| Crystal | Space group | System | Functional | Remark | Result |
|---|---|---|---|---|---|
| AgAuZr6(100) surface | I4/mmm, tetragonal | 11.2 Å thick layer | GAM | - | WF 3.7 eV |
| ordered In0.6Al0.4N | R-3m, rhombohedral | point defect V_N (q = 0) (site 3 of 3), 40-atom supercell, elemental reference states | SevenNet-0+D3(BJ) (machine-learned potential) | - | energy of formation 2.9 eV |
| NiPd3S4 | P42/m, tetragonal | point defect V_Pd (q = 0) (site 1 of 2), 32-atom supercell, elemental reference states | r²SCAN+rVV10 | - | energy of formation 2.6 eV |
| AgCu9(110) surface | P4/mmm, tetragonal | 5.5 Å thick layer | DFT (LDA) | doubtful | density of states within about 0.2 eV of the Fermi energy 0.304 states/eV per atom |
| Ca2MgS3 | P-3m1, trigonal | - | DFT-PBEsol | - | compression modulus 66 GPa |
| N2TaW(110) surface | Cmc21, orthorhombic | 4.1 Å thick layer | r²SCAN+SOC | - | computed Eg 0.0 eV |
| Hf6ZrCN6 | Cm | O substituting for N (site 2 of 6), 1 in 18 | SevenNet-l3i5 (machine-learned potential) | - | substitution energy E_sub -1.0 eV |
| GaIr2Ni5(110) surface | Fmmm, orthorhombic | 4.2 Å thick layer | hybrid DFT (HSE06) | - | computed Eg 0.0 eV |